According to ωB97X-D3(BJ), gaseous ReCl4 (name: rhenium tetrachloride) has a Re–Cl distance (center to ligand) of 2.231 angstrom, a smallest ∠(Cl–Re–Cl) of 93 deg and a maximum Cl-Re-Cl angle of 118 deg. According to PBE0-D3(BJ), gaseous ReCl2 has a Re-Cl bond length (central atom to ligand) of 2.277 angstrom, an IAO atomic charge at the Re center of 0.94 e and a q(Re) of the central atom from Bader analysis of 1.17 e. At the ωB97X-D3(BJ) level, the gas-phase abstraction reaction of ReCl₅ with SiH₃ to give ReCl₄ and SiH₃Cl shows a reacting Re-Cl bond length in reactant 1 of 2.29 angstrom, a Mayer bond index for the Re-Cl bond that reacts in the first reactant of 1.04 and a Re partial charge in the first reactant (Hirshfeld scheme) of 0.46 e.